Calculated properties

barium titanium selenide(10-11) slab (P6_3/mmc), terminated by half a plane of Se over Ti; r2SCAN+rVV10; electron work function 6.2 eV
Tb2Ni2Sn (P4/mbm), (100) surface, ending in Tb over Ni; r2SCAN meta-GGA; electron work function 3.0 eV
D024 Pt3Zr(10-10) slab, terminated by ZrPt over 4 Pt; r2SCAN meta-GGA; electron work function 4.7 eV
FeCu2Ba2F12(010) slab (P-1), terminated by F over F and BaCuF; r2SCAN meta-GGA; electron work function 7.1 eV
L10 IrNb(001) slab, terminated by half a plane of Ir over Nb; r2SCAN meta-GGA; electron work function 4.4 eV
Ni2CuAl (P4/mmm), (100) surface, ending in NiCu over NiAl; r2SCAN meta-GGA; electron work function 4.7 eV
TbCo4B4 (P42/nmc), (100) surface, ending in B over half a plane of Co and TbCo2B2; r2SCAN meta-GGA; electron work function 4.4 eV
CoTa4P(110) slab (P4/mcc), terminated by half a plane of Ta over Ta and Ta; r2SCAN meta-GGA; electron work function 4.0 eV